Simulation summary

ordered BaSi1.5Ge0.5 in Imm2 | DFT-PBEsol | mean nearest-neighbour (NN) distance of silicon for a coordination number of 3 2.509 Å